Computed values

With RPBE//rev-vdW-DF2, we obtain for SiI2N(CH3)2(ads) on Ti5Si3(0001) with Si/Ti termination (remark: the same calculation in rev-vdW-DF2 missed its lab check; the program warned about an electronic state; some starts fell apart, so it may be short-lived) an E_f vs. CH4(g), NH3(g), SiH4(g), HI(g) and H2(g) of -1.16 eV.

Calculations on S-on-O substitution near the interface between an amorphous Al2O3 overlayer and a MoS2 monolayer (6.6 Å into the amorphous Al2O3 from interface 1, at a site bonded to 3 Al, Fermi level at the VBM of monolayer MoS2, against orthorhombic S8 and O2 molecules) with r2SCAN+rVV10 (remark: one site in one model; not checked against measurements) yield a formation energy for a defect charge of +1 of 4.51 eV and a formation energy for a defect charge of 0 of 4.18 eV.

With rev-vdW-DF2, we obtain for CH2CCHNH* on Al/Cu-terminated θ-CuAl2(101) (remark: this method missed its lab check) an E_f [CH4(g)/NH3(g)/H2(g) reference] of 3.09 eV.

Calculations on IrOCp adsorbed on Ir(100) with optB88-vdW//rev-vdW-DF2 (remark: the same calculation in rev-vdW-DF2 missed its lab check; an adsorbate's ring lies on the surface, and has nearly left its metal; some starts fell apart, so it may be short-lived) yield a formation energy referenced to solid Ir and gas-phase CH4, H2O and H2 of 4.48 eV.

With HSE06, we obtain for a near-interface oxygen vacancy in the a-Al2O3/ZnO(11-20) stack (4.2 Å into the amorphous Al2O3 from interface 1, at a site bonded to 3 Al, Fermi level at the VBM of ZnO, against O2 molecules) (remark: one site in one model; not checked against measurements) a formation energy for a defect charge of +1 of 2.98 eV and a formation energy for a defect charge of 0 of 6.49 eV.

With optB88-vdW//rev-vdW-DF2, we obtain for CoCl adsorbed on Si-terminated CoSi2(111) precovered with 9.0 Cl per nm² (1.12 nm² cell) (remark: the same calculation in rev-vdW-DF2 missed its lab check on clean surfaces; the surface itself rearranges; the layer rearranges into a higher form than its reference, and a lower one may exist; may include a further rebuilding of the surface) an E_f [reference phases: Co(s), HCl(g), H2(g)] of 0.61 eV and a coverage-induced change in adsorption energy from the clean surface (positive if weaker) of 1.79 eV.

With rev-vdW-DF2, we obtain for CH2CHCH adsorbed on Si-terminated MnP-type RhSi(011) (axes b < a < c) precovered with 6.3 Cl per nm² (1.58 nm² cell) (remark: this method missed its lab check on clean surfaces) a formation energy referenced to gas-phase CH4 and H2 of 3.00 eV and a coverage-induced change in adsorption energy from the clean surface (positive if weaker) of 0.44 eV.

With r2SCAN+rVV10//rev-vdW-DF2, we obtain for ZnF adsorbed on Pt(111) (remark: the same calculation in rev-vdW-DF2 missed its lab check) an E_f [reference phases: Zn(s), HF(g), H2(g)] of -1.38 eV.

With HSE06, we obtain for an In vacancy near the interface of Al2O3 on cation-terminated In0.5Ga0.5As(001) (3.3 Å into the In0.5Ga0.5As from interface 2, the lower cation-terminated (001) face of In0.5Ga0.5As against Al2O3, at a site bonded to 4 As, Fermi level at the VBM of In0.5Ga0.5As, against tetragonal In) (remark: one site in one model; the defect moves or rebonds away from this site; a hybrid's energy for a metal is a doubtful reference; not checked against measurements) a formation energy for a defect charge of +2 of 2.44 eV and a formation energy for a defect charge of +1 of 2.03 eV.

Calculations on an O vacancy near the interfaces of Hf0.5Zr0.5O2 over SiO2 on Si(001) (2.7 Å into the amorphous SiO2 from interface 2, the first interface of SiO2 with Hf0.5Zr0.5O2, at a site bonded to 2 Si, Fermi level at the VBM of Si, against O2 molecules) with r²SCAN (remark: one site in one model; not converged with the cell's size; not checked against measurements) yield a formation energy for a defect charge of +2 of 5.91 eV.

Calculations on COOH adsorbed on a (321) molybdenum surface already carrying 1.8 acetylacetonate groups per square nanometer (1.67 nm² cell, acac: acetylacetonate) with RPBE//rev-vdW-DF2 (remark: the same calculation in rev-vdW-DF2 missed its lab check on clean surfaces; the layer has a lower arrangement that the search missed) yield an E_f [H2O(g)/CH4(g)/H2(g) reference] of 1.36 eV.

With DD-PBE0, we obtain for O interstitial in 1:1:2 (In:Ga:Zn) amorphous In-Ga-Zn oxide (at a site where it rests at charge 0 as a peroxide ion, with O bonded to Ga at 1.93 Å, Zn at 2.04 Å, and O bonded to Ga at 1.89 Å, Zn at 1.97 Å, Fermi level at the conduction band minimum, against ½O2) (remark: a learned potential made the glass; not checked against measurements, and a related check on crystals missed; one site in one model) an energy of formation for charge state -2 of -2.55 eV.

Calculations on SiHCl2 adsorbate on delta-Ni2Si(100) indexed with b < a < c, Ni termination, precovered with CO at 5.7 nm⁻² (1.05 nm² cell) with r2SCAN+rVV10//rev-vdW-DF2 (remark: the same calculation in rev-vdW-DF2 missed its lab check on clean surfaces; the layer rearranges into a higher form than its reference, and a lower one may exist) yield an E_f [HCl(g)/SiH4(g)/H2(g) reference] of -3.00 eV and a coverage-induced change in adsorption energy from the clean surface (positive if weaker) of 0.76 eV.

With RPBE//rev-vdW-DF2, we obtain for SiH2I* on Si-terminated C54-TiSi2(111) precovered with 8.8 Si*/nm² (1.36 nm² cell) (remark: the same calculation in rev-vdW-DF2 missed its lab check on clean surfaces) an E_f [SiH4(g)/HI(g)/H2(g) reference] of -0.81 eV and a coverage-induced change in adsorption energy from the clean surface (positive if weaker) of -0.02 eV.

With optB88-vdW//rev-vdW-DF2, we obtain for atomic N coadsorbed with 8.9 preadsorbed NH per nm² on Ru(10-15) (1.35 nm² cell) (remark: the same calculation in rev-vdW-DF2 missed its lab check on clean surfaces; the layer rearranges into a higher form than its reference, and a lower one may exist) a formation energy referenced to gas-phase NH3 and H2 of 0.78 eV and a coverage-induced change in adsorption energy from the clean surface (positive if weaker) of 1.10 eV.

Calculations on SiH2I adsorbed on the (100) face of CoSi terminated by both cobalt and silicon and already bearing 13.7 silicon adatoms per square nanometer (1.17 nm² cell) with r2SCAN+rVV10//rev-vdW-DF2 (remark: the same calculation in rev-vdW-DF2 missed its lab check on clean surfaces; the slab's lower magnetic state isn't used) yield an E_f [SiH4(g)/HI(g)/H2(g) reference] of -1.67 eV and a coverage-induced change in adsorption energy from the clean surface (positive if weaker) of 1.35 eV.

Calculations on HCO adsorbed on the Si-terminated Mo3Si(110) surface precovered with 17.7 Si atoms/nm² (1.35 nm² cell) with optB88-vdW//rev-vdW-DF2 (remark: the same calculation in rev-vdW-DF2 missed its lab check on clean surfaces; the surface itself rearranges; the search may have missed a lower arrangement of the layer) yield an E_f [CH4(g)/H2O(g)/H2(g) reference] of 1.18 eV and a coverage-induced change in adsorption energy from the clean surface (positive if weaker) of -0.26 eV.

With r²SCAN, we obtain for substitutional aluminum on the silicon site in the vicinity of the polar-face 4H-SiC/SiO2 interface (1.4 Å into the 4H-SiC from interface 2, the C face, (000-1), of 4H-SiC against SiO2, at a site bonded to 4 C, Fermi level at the VBM of 4H-SiC, against fcc Al and Si) (remark: one site in one model; not checked against measurements) a formation energy for a defect charge of 0 of 1.56 eV and a formation energy for a defect charge of -1 of 2.17 eV.

With HSE06, we obtain for N on O's site near the interface of amorphous Al2O3 on amorphous InGa3Zn2O8 (0.2 Å into the amorphous InGa3Zn2O8 from interface 1, at a site bonded to 1 Al + 1 Ga + 1 Zn, Fermi level at the VBM of amorphous InGa3Zn2O8, against N2 molecules and O2 molecules) (remark: one site in one model; includes a wider rearrangement of the stack; not converged with the cell's size; not checked against measurements) a formation energy for a defect charge of +4 of -3.08 eV and a formation energy for a defect charge of +2 of 0.08 eV.

With rev-vdW-DF2, we obtain for SiCH3 adsorbed on Sc/Si-terminated ScSi(010) (axes c < a < b) (remark: this method missed its lab check) an E_f [CH4(g)/SiH4(g)/H2(g) reference] of -0.16 eV.

With RPBE//rev-vdW-DF2, we obtain for C2* on Al-terminated D0₂₃ (tI16) ZrAl3(110) (remark: the same calculation in rev-vdW-DF2 missed its lab check) a formation energy referenced to gas-phase CH4 and H2 of 4.25 eV.

Calculations on interstitial O near the a-Al2O3/a-InGaZn4O7 interface (0.7 Å into the amorphous Al2O3 from interface 1, bonded to 1 Al + 3 Zn at charge +1, bonded to 1 Al + 1 Ga + 1 Zn at charge -2, Fermi level at the VBM of amorphous InGaZn4O7, against O2 molecules) with r²SCAN (remark: one site in one model; not converged with the cell's size; not checked against measurements) yield a formation energy for a defect charge of -2 of 1.96 eV.

With HISS, we obtain for an As vacancy near the interface of Al2O3 on Ga-terminated GaAs(001) (7.6 Å into the GaAs from interface 1, the upper cation-terminated (001) face of GaAs against Al2O3, at a site bonded to 4 Ga, Fermi level at the VBM of GaAs, against grey As) (remark: one site in one model; not checked against measurements) a formation energy for a defect charge of +3 of 3.11 eV, a formation energy for a defect charge of +2 of 3.32 eV, a formation energy for a defect charge of +1 of 3.28 eV, a formation energy for a defect charge of 0 of 4.27 eV and a formation energy for a defect charge of -1 of 5.20 eV.

With DD-PBE0, we obtain for F interstitial in 1:4:1 (In:Ga:Zn) amorphous In-Ga-Zn oxide (at a site where it rests at charge -1 as a fluoride ion, with F bonded to Ga at 1.88 Å, In at 2.18 Å, Fermi level at the conduction band minimum, against ½F2) (remark: a learned potential made the glass; not checked against measurements; one site in one model) an energy of formation for charge state -1 of -4.38 eV.